1. Na2GeBr3Cl [#38]: r2SCAN (remark: doubtful: the cell and its end members may not have kept one structure) Na2GeBr4–Na2GeCl4 mixing energy (Cmmm endmembers as reference) 6.946 meV atom⁻¹
2. Na2GeBrCl3 [#38]: LDA (remark: doubtful: the cell and its end members may not have kept one structure) Na2GeBr4–Na2GeCl4 mixing energy (Cmmm endmembers as reference) -10.73 meV atom⁻¹